Computed values

With DFT-PBE, we obtain for the (010) surface plane of TiGeSi (No. 43) (6.4 Å thick film) (remark: doubtful: it includes the strain energy of another functional's geometry) a surface formation energy of 1.67 J m-2.
With DFT (LDA), we obtain for Sb8Te3Se3 (C2/m) a V/N of 28.9 Å3/atom.
Calculations on the (100) surface plane of rutile-type SiO₂ (6.3 Å thick film) with SevenNet-l3i5 (machine-learned potential) yield a surface formation energy of 1.05 J m-2. In experiments on SiO2 (amorphous), the mean surface energy is 0.26 J/m² (296 K, total surface energy (enthalpy), heat of solution).
With HSE06@PBE, we obtain for a neutral Se vacancy in PbZnSeTe (No. 160) (supercell of 28 atoms) a calculated largest Eg near the Fermi energy of 0.805 eV and a calculated gap between the highest occupied and lowest unoccupied levels of 0.580 eV.
With PET-OMAD-S (machine-learned potential), we obtain for Cu₃Ga (No. 194) a V/N of 12.0 Å3/atom.
With MACE-MPA-0 (machine-learned potential), we obtain for the (100) surface plane of In₅As₄Sb (No. 119) (8.8 Å thick film) a surface formation energy of 0.43 J m-2.
With PBEsol+D3(BJ), we obtain for Zn5S3Te2 (C2) a calculated energy band gap of 1.48 eV.
With SevenNet-0 (machine-learned potential), we obtain for AlGaO₃ (No. 161) a ΔHf of -2.45 eV/atom.
Calculations on WN (No. 186) with DFT-PBEsol yield a lattice constant a of 2.887 Å, a lattice parameter c of 6.411 Å, a mass density of 14.20 g/cm3, an average nearest-neighbor distance ⟨dNN⟩ of 1.989 Å and a shortest nearest-neighbor distance of 1.989 Å. Measurements on WN (phase not stated) find a density of 15940 kg/m³, or 15.94 g/cm³.
With revTPSS, we obtain for Cu6PtNi (P-6m2) (remark: doubtful: it includes the strain energy of another functional's geometry) a ΔHf of -0.03 eV/atom.
With DFT-r2SCAN, we obtain for the (010) surface plane of Na₂CuO₂ (No. 71) (4.5 Å thick film) a N(E) within ~0.2 eV of EF of 0.188 states/eV per atom, a spin polarization ratio near the Fermi energy of 92.21 % and a largest atomic spin magnetic moment of 0.489 μ_B.
With DFT-PBE, we obtain for the (112̄0) surface plane of wurtzite AlP (3.9 Å thick film) a surface formation energy of 0.69 J m-2.